{"formula": "Bi2OS2", "sg": "P4/nmm", "xc": "PET-OMat-S+D3(BJ) (machine-learned potential)", "lowest optical phonon at the zone centre (negative if imaginary) [cm⁻¹]": 25.09}
{"formula": "ScNi4Au", "sg": "F-43m", "case": "ε = +3.6% along [111], all other strain components zero", "xc": "PET-MAD-S 1.6 (machine-learned potential)", "lowest optical phonon at the zone centre (negative if imaginary) [cm⁻¹]": 101.5}
{"formula": "Ba2ZnH6", "sg": "P-3m1", "case": "+2.4% biaxial strain in the (0001) plane", "xc": "PBEsol", "lowest optical phonon at the zone centre (negative if imaginary) [cm⁻¹]": 98.61, "mean electronic relative permittivity": 6.155, "long-wavelength refractive index (mean over directions)": 2.481}
{"formula": "Cs2HgSiSe4", "sg": "I-4", "xc": "HSE06", "lowest optical phonon at the zone centre (negative if imaginary) [cm⁻¹]": 18.42}
{"formula": "NaCd2AlSe3S", "sg": "Cm", "xc": "MACE-MPA-0+D3(BJ) (machine-learned potential)", "lowest optical phonon at the zone centre (negative if imaginary) [cm⁻¹]": 44.64}
{"formula": "CuAsSe", "sg": "P-3m1", "xc": "r2SCAN", "lowest optical phonon at the zone centre (negative if imaginary) [cm⁻¹]": 50.61}
{"formula": "K3InBr4", "sg": "I4/mmm", "xc": "PBEsol", "lowest optical phonon at the zone centre (negative if imaginary) [cm⁻¹]": 15.39, "mean electronic relative permittivity": 3.550, "long-wavelength refractive index (mean over directions)": 1.884}
{"formula": "MoIr2Al", "sg": "P4/mmm", "xc": "LDA", "lowest optical phonon at the zone centre (negative if imaginary) [cm⁻¹]": 115.9}